Computed values

Calculations on a Si dangling bond (backed by one Ge, one O and one Si) with added H near the interface of SiO2 on Si0.5Ge0.5(001) strained to Si (0.7 Å into the Si0.5Ge0.5 from interface 2) with DFT-r2SCAN (remark: one site in one model; a lower structure may be missing; the same calculation in HSE06 missed its lab check) yield a binding energy (positive if bound) relative to a free H atom (charge 0 before and after) of 3.35 eV, a binding energy (positive if bound) relative to a free H atom (Fermi level at the VBM of Si0.5Ge0.5) of 3.35 eV, a binding energy (positive if bound) relative to a free H atom (Fermi level at mid-gap of Si0.5Ge0.5) of 3.35 eV and a binding energy (positive if bound) relative to a free H atom (Fermi level at the CBM of Si0.5Ge0.5) of 3.35 eV.
Calculations on a Zn atom (bonded to 3 O; to 4 O without the defect; 2.71 Å from the defect) at interstitial H (charge +1; as a hydroxyl; nearest metals Zn at 2.5 Å, Zn at 2.6 Å, Zn at 2.6 Å, Zn at 2.7 Å and Zn at 2.7 Å) in amorphous Ga-Zn-O with Ga:Zn = 1:5 with DFT-r2SCAN (remark: not checked against measurements; a learned potential made the glass; includes a lasting rearrangement of the glass; without the cell's charged background, about 0.2 eV higher per unit of positive charge; with the core hole its sign may differ) yield an initial-state Zn 1s binding-energy shift (relative to its element's mean in the defect-free film) of 0.61 eV and an initial-state Zn 1s binding-energy shift (relative to the same atom without the defect) of 0.31 eV.
With DD-r2SCAN, we obtain for the Zn–Fe complex (Zn_{Ga}–Fe_{Ga}) in GaN (energetically preferred configuration in each charge state) (remark: not checked against measurements) a relaxation volume (charge -1, Fermi level at the valence band top) of 3.0 Å³, a relaxation volume (charge -1, Fermi level at the conduction band bottom) of -3.0 Å³, a slope of the formation energy with tensile biaxial strain in the (001) plane (charge -1, Fermi level at the valence band top) of -41 meV/% and a slope of the formation energy with tensile strain under uniaxial stress along [100] (charge -1, Fermi level at the valence band top) of -14 meV/%.
With DFT-r2SCAN, we obtain for Au_Ga at the Ga core of the perfect 60° dislocation in AsGa (F4̄3m, cubic) (Burgers vector 1/2⟨110⟩, line along ⟨110⟩, glide plane (111), core structure: glide set, with a 5/7 ring and a single period, one defect per 16.0 Å of line) (remark: not checked against measurements) a transition level above the bulk valence band (+1/0, in the bulk) of 0.02 eV, a transition level above the bulk valence band (0/-1, in the bulk) of 0.27 eV and a transition level above the bulk valence band (-1/-2, in the bulk) of 0.57 eV.
Calculations on the oxygen vacancy near the interface between Al₂O₃ and In-terminated InP(001) (0.7 Å into the amorphous Al2O3 from interface 2, the lower cation-terminated (001) face of InP against Al2O3, at a site bonded to 2 Al + 1 In) with TASK (remark: one site in one model; shallow levels aren't counted) yield a stable charge across the gap of InP of 0.00 e.
Calculations on zinc diffusing along a symmetric Σ3 (112)[11̄0] tilt boundary in FCC rhodium with DFT-r2SCAN (remark: this method missed its lab check; may depend on the cell's width) yield an activation energy in the easiest direction minus the bulk's of -1.05 eV and an activation energy in the easiest direction minus the bulk's, plus the segregation energy of -1.16 eV.
Calculations on an O atom (bonded to 2 Ga and 1 Zn; 3.02 Å from the defect) at an O vacancy with one H 2.2 Å away (charge -1; as H on metal; the missing O was bonded to 2 Ga and 2 Zn; the metals nearest to the vacant site are Ga at 1.4 Å, Ga at 1.6 Å, Zn at 2.1 Å, Zn at 2.6 Å and Zn at 2.7 Å) in amorphous Ga-Zn-O with Ga:Zn = 1:1 with HSE06 on r2SCAN geometries (remark: such values missed their lab check; a learned potential made the glass; metals trap two of the electrons) yield a quadrupole coupling C_Q of ¹⁷O of 5.71 MHz.
With HSE06 on r2SCAN+rVV10 geometries, we obtain for ZnO, layered hexagonal, buckling suppressed by constraint, cation-site dopants Na (25%) and Al (25%) (zero pressure, one Zn₂₄Na₁₂Al₁₂O₄₈ SQS) (remark: not checked against measurements) an energy relative to the wurtzite phase of 67.8 meV per formula unit.
With r2SCAN+rVV10//rev-vdW-DF2, we obtain for the reaction AlH(CH3)2* → AlH(CH3)* + CH3* on Al/Sc-terminated Al3Sc(111) precovered with 2.5 Me-amd per nm² (2.03 nm² cell, Me-amd: N,N'-dimethylacetamidinate) (remark: this method puts whole depositions too far uphill) a reaction energy (each species adsorbed separately) of 0.27 eV.
With RPBE on r2SCAN geometries, we obtain for a PKA on the S sublattice of S₂W (polytype 2H, knock-on atom with 3 bonds to W, 150-atom box at 0 K, r2SCAN+rVV10 cell parameters, knock-on direction roughly 3° from [101̄0] and 65° away from heading toward a bonded neighbor, W atom 3.7 Å ahead lying 1.4 Å off the launch axis, initial kinetic energy 24.8 eV, one simulation) (remark: not checked against measurements; may be off, as a trajectory didn't conserve energy well) a potential energy over the perfect crystal's (at the trajectory's highest frame) of 19.18 eV.
Calculations on a B interstitial in CN₄Si₂ (Aea2, orthorhombic) with r2SCAN with HSE06 band edges (remark: a lower state may be missing; a charge may not be stable; the host's gap may be too narrow) yield a transition level above valence band (+1/0) of 3.25 eV, a transition level below conduction band (+1/0) of 2.52 eV, a transition level above valence band (0/-1) of 3.35 eV and a transition level below conduction band (0/-1) of 2.43 eV.
With DD-PBE0 on HSE06 geometries, we obtain for the Na–Ag complex (Na_{Zn}–Ag_{Zn}) in OZn (charge 0, spin 1, about Cs symmetry, nucleus: O with 3 Zn at 1.99 to 2.02 Å and 1 Ag at 2.10 Å, 2.1 Å from the atom with the most spin, mean of 2 alike) an isotropic ¹⁷O hyperfine coupling a of -23.3 MHz, an axial ¹⁷O hyperfine coupling b (A∥ = a + 2b) of -27.4 MHz, a quadrupole coupling eQVzz/h of ¹⁷O of -6.04 MHz and a net spin on the atom (in its Voronoi cell) of 0.350 electrons.